{"formula": "(101) α-cristobalite SiO₂ bearing 4.9 OCH₃ groups per nm²", "case": "etch step (*O)3Si(OCH3) + HF(g) + H2O(g) → (*O)3SiF + CH3OH(g) + H2O(g) (HF replacing OCH3, with H2O as the proton's relay), 1.63 nm² surface cell", "xc": "r2SCAN+rVV10", "remark": "this method missed its lab check on barriers", "E_act (adsorbed reactants → TS) [eV]": 0.86, "saddle-point energy relative to the separated-reactant asymptote [eV]": -0.35, "reverse activation energy relative to the adsorbed products [eV]": 0.17, "overall barrier height (greatest energy of any state above any preceding one, desorption steps included) [eV]": 1.05}
{"formula": "Si(111) covered by 1 ML H (one per top Si atom)", "case": "etch step (*Si)2SiF2 + HF(g) + NH3(g) → (*Si)SiF3 + *SiH + NH3(g) (HF breaking the Si-Si back bond, with NH3 as the proton's relay; once the site has reacted with 1 HF), 1.15 nm² surface cell", "xc": "HSE06-D3(BJ)//r2SCAN+rVV10", "remark": "r2SCAN+rVV10 missed its lab check on barriers", "E(TS) − E(adsorbed state) [eV]": 0.83}
{"formula": "β-Si₃N₄(0001) terminated with 6.0 NH₂ and 6.0 NH groups per nm²", "case": "reaction N-H* + In(NMe2)3 → N-In(NMe2)2* + HNMe2 (first ligand exchange), 1.50 nm² supercell", "xc": "HSE06-D3(BJ)//r2SCAN+rVV10 with a ωB97M-V cluster correction", "remark": "r2SCAN+rVV10 missed its lab check on barriers", "E_act (adsorbed reactants → TS) [eV]": 0.64, "saddle-point energy relative to the reactant asymptote [eV]": -0.89, "reverse activation energy relative to the adsorbed products [eV]": 1.04, "overall kinetic barrier (largest E_later − E_earlier over all pairs of states, counting desorption) [eV]": 0.64}
{"formula": "(1̄11) surface of monoclinic HfO₂, hydroxylated with 2.3 terminal and 2.3 bridging OH plus 2.3 H₂O per nm²", "case": "reaction O-H* + HfCl4 → O-HfCl3* + HCl (first ligand exchange), 1.31 nm² supercell", "xc": "RPBE//r2SCAN+rVV10", "remark": "r2SCAN+rVV10 missed its lab check on barriers; a higher saddle may lie on the way; other bonds change too; the products lie above the transition state; the saddle covers only part of the step; the saddle may be that of another motion", "activation barrier, largest rise from a minimum to a saddle [eV]": 0.54, "saddle-point energy relative to the reactant asymptote [eV]": 0.06}
{"formula": "hydroxylated α-Al₂O₃ (0001) with a bridging OH density of 15.3 nm⁻²", "case": "reaction O-H* + (O)2InMe* → (O)3In* + CH4 (later ligand exchange; following O-H* + InMe3 → O-InMe2* + CH4 and then O-H* + O-InMe2* → (O)2InMe* + CH4; the grafted In is bonded to two O and one OH of the surface), 1.37 nm² supercell", "xc": "HSE06-D3(BJ)//r2SCAN+rVV10", "remark": "r2SCAN+rVV10 missed its lab check on barriers", "forward activation energy Ea (from the initial state) [eV]": 2.15, "reverse activation energy relative to the adsorbed products [eV]": 0.90}
{"formula": "otherwise H-covered Ge(001)-2×1", "case": "reaction SiCl3* + H* → SiCl2* + HCl(g) (elimination from an adsorbed fragment; the group's Cl leaves with the other site's H, and its Si atom bonds to that site) at the two atoms of one dimer (Ge-SiCl3 and Ge-H), 2.56 nm² cell", "xc": "RPBE//r2SCAN+rVV10", "remark": "not checked against measurements", "activation barrier [eV]": 2.25, "reverse activation energy from the adsorbed products [eV]": 0.57}
{"formula": "amorphous ZnSnO3", "case": "reaction Sn-O + H2 → Sn-H + H-O of one molecule with one Sn-O bond, at one 1.96 Å bond picked for a low transition state, with the attacked Sn bonded to 5 O, and the leaving O to 2 Zn and 1 Sn at angles of 104° and 124° to the bond", "xc": "r2SCAN on r2SCAN+rVV10 geometries", "remark": "barely checked against measurements; a learned potential made the glass; probably about 0.2 eV too low, to judge by coupled cluster on molecules; the search is unsure in glasses with a metal; reducing the cations instead may be far more favourable; the attacked bond doesn't fully break; a higher saddle may lie on the way", "ETS − E(lowest state of the molecule beside the bond) [eV]": 0.46}